{"compound": "bare (111) face of Cu2O", "system": "Si atom (bonded to N and 3 C) of intact adsorbed SiMe3(NMe2), adsorption density 0.81 nm⁻²", "method": "HSE06 ΔSCF on r2SCAN+rVV10 geometries", "remark": "not checked against measurements; another termination may be more stable; the surface is metastable, as it has a lower form", "core-level Si 2p3/2 binding-energy shift (relative to Si bonded to N and 3 C in gaseous SiMe3(NMe2)) [eV]": 0.49}
{"compound": "Ni_Al substitution at the Σ5 (310)[001] STGB in Cu3Au-type Al3Sc", "system": "boundary loaded with 1.89 solute atoms per nm²", "method": "PBEsol + Landauer transport", "remark": "the same calculation in r2SCAN missed its lab check on pure metals' clean boundaries; may not be converged", "specific resistance added to the clean boundary's [fΩ m²]": 0.16, "specific resistance [fΩ m²]": 1.92, "mean electron reflection probability [%]": 52.7, "Landauer conductance per area [×10¹⁵ S/m²]": 0.2748}
{"compound": "aqueous cleavage of the Si-Si bond of SiH-Si at a corner of a ten-atom cage cut from silicon and capped with H, as on a (111) face (a cluster model of silicon) by HF with H3O⁺", "system": "3 additional explicit water molecules, 1 M preassociated etchant, direct pathway without adduct formation", "method": "B3LYP-D4/C-PCM", "remark": "this method missed its lab check", "Gibbs energy rise at 25 °C (between the two points that set ωB97M-V's barrier) [kJ/mol]": 177.1}
{"compound": "α-Al2O3", "space_group": "R-3c", "system": "Sn_{Al} defect, μ_tot(q = 0) = 1 μB, μ_tot(q = -1) = 0 μB", "method": "r2SCAN + one-dimensional multiphonon theory with HSE06 coupling", "remark": "one charge is never the lowest (negative U); such values missed their lab check badly, and real capture can be far faster", "direct multiphonon capture cross-section at 300 K (electron capture at charge 0) [cm²]": 1e-14}
{"compound": "reaction Rh(CH2CHCHCH2)(Cp)* → Rh(CH2CHCCH2)(Cp)* + H* on Rh(111) precovered with 1.9 (Cp) per nm²", "system": "surface cell area 1.57 nm²", "method": "rev-vdW-DF2", "remark": "this method missed its lab check on clean surfaces' barriers; DFT didn't follow the whole path", "energy of the transition state relative to the gas-phase reactant [eV]": -0.93}
{"compound": "LuSi", "space_group": "Cmcm", "system": "interstitial C next to a vacancy of Lu, in a hole beside the vacant site", "method": "RPBE", "remark": "not checked against measurements; probably only metastable against splitting into two defects", "formation energy relative to that of C's most stable site (extreme Lu-rich limit, where a native defect costs no energy) [eV]": 4.89, "formation energy relative to that of C's most stable site (extreme Si-rich limit, where a native defect costs no energy) [eV]": 1.03, "formation energy relative to that of C's most stable site (chemical potentials midway between their two extremes) [eV]": 2.57}
{"compound": "aqueous reaction of HCl with Ti(OH)3-NHTi(OH)3 (a model cluster for the oxidised surface of titanium nitride) that breaks the Ti–N bond", "system": "1 M pre-complexed etchant, +3 explicit H2O, new metal-ligand bond forms first", "method": "ωB97M-V/SMD//B3LYP-D4", "remark": "this method missed its lab check; no saddle was found, so a constrained structure stands in for it; includes the metal's uptake of water; the metal may hold too few waters; forms with a further bridge, which can be much lower, were left out", "Gibbs energy of the second transition state relative to the separated reactants (Ti-N breaks, 25 °C) [kJ/mol]": -42.3}
{"compound": "gaseous Hf(NH2)3", "system": "name: triamidohafnium", "method": "G0W0@ωB97X-D3(BJ)//ωB97X-D3(BJ)", "remark": "not checked against measurements", "binding energy of occupied level 1 (counted from the highest, with levels of like energy grouped) [eV]": 5.7, "binding energy of occupied level 2 (counted from the highest, with levels of like energy grouped) [eV]": 9.4, "binding energy of occupied level 3 (counted from the highest, with levels of like energy grouped) [eV]": 9.7, "binding energy of occupied level 4 (counted from the highest, with levels of like energy grouped) [eV]": 12.5, "binding energy of occupied level 5 (counted from the highest, with levels of like energy grouped) [eV]": 13.6, "binding energy of occupied level 6 (counted from the highest, with levels of like energy grouped) [eV]": 16.0}
{"compound": "layered hexagonal AlN with Si donors on 6.25% of the cation sublattice and compensating metal-site vacancies on 2.08% of it, flat layers imposed", "system": "in-plane cell vectors of the wurtzite phase's (0001) plane scaled by 0% biaxial strain, one special quasi-random Al44Si3N48 cell", "method": "LDA", "remark": "not checked against measurements", "energy relative to the wurtzite film [meV per formula unit]": 376.9}
{"compound": "(001)-oriented monoclinic HfO2 after surface hydroxylation (7.6 × 10¹⁴ OH/cm² in bridging sites)", "system": "surface Hf atom (bonded to 6 O, and to O of the adsorbate; 1.1 Å below the adsorbate-free surface's top heavy atom) beside intact adsorbed RuO4, adsorption density 0.95 nm⁻²", "method": "r2SCAN ΔSCF on r2SCAN+rVV10 geometries", "remark": "its lab check passed, but had no case like this; its calibration, in a metal, may not carry over; less sure for a transition metal in a compound", "core-level Hf 4f7/2 binding energy (from the vacuum level of the adsorbate-free surface, calibrated to one measured line) [eV]": 21.51}
{"compound": "H-containing amorphous SiBCN (8 at.% H, simulated as Si28B24N54C8H10)", "system": "one NO molecule", "method": "r2SCAN on r2SCAN+rVV10 geometries", "remark": "not checked against measurements; the glass is a bond-switching model; the search can miss sites where the gas takes an electron or reacts; for the intact gas, which may also react with the glass; in some cells counted from a lower form of the glass, or a structure isn't fully relaxed, or another electronic state may be lower", "solution energy at the lowest site (from the free gas, negative if bound, median over 5 cells) [eV]": -0.19}
{"compound": "cubic PtAl2", "space_group": "Fm-3m", "system": "chlorine trapped by the aluminum vacancy, chlorine with 4 Pt and 6 Al in its coordination shell", "method": "RPBE on rescaled r2SCAN geometries", "remark": "not checked against measurements; the lowest interstitial has a host atom off its site, which may take a high barrier to reach; in the undisturbed crystal it would dissolve less, bind to vacancies much more strongly and perhaps move faster", "binding energy of interstitial Cl to the vacancy (positive if they attract, without zero-point energy) [eV]": 0.63, "binding energy of interstitial Cl to the vacancy (positive if they attract, with zero-point energy from r2SCAN) [eV]": 0.63}